Computed values

1. Zr₃O (R3̄c), interchange of one O atom and one Zr atom, charge: 0: r²SCAN (remark: ends as another defect, in which an exchanged atom lies far from the site that it was given) formation energy of a close antisite pair 6.76 eV
2. 3C-SiC (F-43m), C and Si on each other's sites, charge: 0: r²SCAN formation energy of a close antisite pair 5.96 eV